First-principles data

compound, space group, system, method, result
Al5AsSb4, R3m, +1.5% shear strain between [0001] and [11-20], DFT-r2SCAN, E_strained − E_unstrained 0.598 meV atom⁻¹; shearing stress (τ) 0.454 GPa
magnesium selenate, I-4, +1.5% biaxial strain in the (001) plane, DFT-PBEsol, E_strained − E_unstrained 0.405 meV atom⁻¹; mean in-plane stress σ_∥ (positive = tensile) 0.225 GPa
Bi4 Cd1 Sr4 Zn1, Cm, "+3.6% biaxial strain in the (001) plane, other dimensions held", MACE-MPA-0 (machine-learned potential), E_strained − E_unstrained 18.68 meV atom⁻¹; mean in-plane stress σ_∥ (positive = tensile) 2.194 GPa
InGa3As2Sb2, R3m, -1.5% biaxial strain in the (11-20) plane, PET-OMat-S (machine-learned potential), E_strained − E_unstrained 3.784 meV atom⁻¹; mean in-plane stress σ_∥ (positive = tensile) -1.447 GPa
B1 Ba1 Br1 O3 Pb1, P3, +2.4% biaxial strain in the (0001) plane, MACE-MPA-0 (machine-learned potential), E_strained − E_unstrained 6.668 meV atom⁻¹; mean in-plane stress σ_∥ (positive = tensile) 1.723 GPa
As2 Cu1 O2 Y2 Zn1, P-4m2, "+2.4% biaxial strain in the (110) plane, other dimensions held", MACE-MPA-0 (machine-learned potential), E_strained − E_unstrained 11.72 meV atom⁻¹; mean in-plane stress σ_∥ (positive = tensile) 4.408 GPa
Cd2 Mg1 Te3, Cmc21, -0.75% uniaxial strain along [001], DFT-r2SCAN, E_strained − E_unstrained 0.318 meV atom⁻¹; uniaxial stress (tension positive) -0.390 GPa
Cs1 O3 Rb1 Sn2, R-3m, -1.6% biaxial strain in the (10-10) plane, DFT-r2SCAN, E_strained − E_unstrained 2.388 meV atom⁻¹; mean in-plane stress σ_∥ (positive = tensile) -0.980 GPa